DFT results

| formula | case | theory | remark | reaction energy (each species adsorbed separately) [eV] |
|---|---|---|---|---|
| formation of SiH2* and hfac* from SiH2OC(CF3)(CHC(CF3)(O))* on the (100) facet of Ir | hfac: hexafluoroacetylacetonate | r²SCAN+rVV10//rev-vdW-DF2 | not checked against measurements | -0.18 |
| bond-breaking step H2O* → OH* + hydrogen adatom on molybdenum (321) with a preadsorbed C6H6 density of 1.2 nm⁻² | lateral cell area: 1.67 nm² | optB88-vdW//rev-vdW-DF2 | not checked against measurements | -1.66 |
| CCCO* → C2* + CO* on Rh(100) | - | r²SCAN+rVV10//rev-vdW-DF2 | not checked against measurements | -0.52 |
| reaction Al(C2H5)2(Cp)* → Al(C2H5)2* + (Cp)* on Al-terminated Ni2Al3(10-11) | - | optB88-vdW//rev-vdW-DF2 | this method puts whole depositions too far uphill; an adsorbate's ring lies on the surface, and has nearly left its metal | -0.45 |
| reaction Hf(CH3O)(MeCp)2* → Hf(MeCp)2* + CH3O* on Si-terminated HfSi(210) (axes b < c < a) | - | r²SCAN+rVV10//rev-vdW-DF2 | this method puts whole depositions too far uphill | 1.00 |